Simulation summary

Calculations on a (110)-oriented NbNi₆Si surface (Pm3̄m, #221) (spin-restricted) with DFT-r2SCAN yield a surface energy of 2.51 J/m². With r2SCAN+rVV10, we obtain for a (0001)-oriented As₃BiCa₄Sr₁₂Te₁₀ surface (R3m, #160) a surface energy of 0.56 J/m². Calculations on a (0001)-oriented BaHf₆N₉ surface (R3̄, #148) with DFT-r2SCAN yield a surface energy of 0.66 J/m². With DFT-r2SCAN, we obtain for a (011̄2)-oriented FeTcTi₂ surface (R3̄m, #166) a surface energy of 2.76 J/m². With DFT-r2SCAN, we obtain for a (001)-oriented Ga₈Pd₃Tm₃ surface (Immm, #71) a surface energy of 1.31 J/m². With DFT-r2SCAN, we obtain for a (011)-oriented Co₄P₃Si surface (Pm, #6) a surface energy of 1.56 J/m². With r2SCAN+rVV10, we obtain for the (11-3) surface of Sr4Mg2WTeO12 (P-1) a surface energy of 1.50 J/m². Calculations on a (101)-oriented GeSr₄Te₂ surface (I4̄2d, #122) with DFT-r2SCAN (remark: may be polar) yield a surface energy of 0.57 J/m². With DFT-r2SCAN, we obtain for the (01-11) surface of Hf2Zr6N (P-3m1) a surface energy of 1.82 J/m². Calculations on a (213̄1)-oriented InLa₃NiS₇ surface (P6₃, #173) with DFT-r2SCAN (remark: may be polar) yield a surface energy of 0.70 J/m². Calculations on a (110)-oriented AgCuS₄SiZn surface (I4̄, #82) with DFT-r2SCAN yield a surface energy of 0.65 J/m². Calculations on a (112̄0)-oriented Co₃Fe₂Mn surface (P3̄m1, #164) with DFT-r2SCAN yield a surface energy of 2.72 J/m².